First-principles data

- a shorted capacitor of polar (Pca21) Hf0.5Zr0.5O2 (001) between N-ended WN(0001) electrodes, 8 cation planes thick, ordered alloy, NiAs-type WN strained to fit the film, abrupt single-domain model, polarization counted from cubic fluorite: r²SCAN+rVV10 (remark: this method missed its lab check; the electrode is strained by up to 7.2%; the relaxation didn't fully converge; an electrode reconstructed; includes any change in the interface's bonding) electron barrier change ΔΦ_n upon polarization switching (away from the electrode minus toward it) -1.49 eV, n-type SBH difference between polarization states (away from minus toward the electrode, scaled to large film thickness) -1.05 eV, effective screening length λ -0.085 Å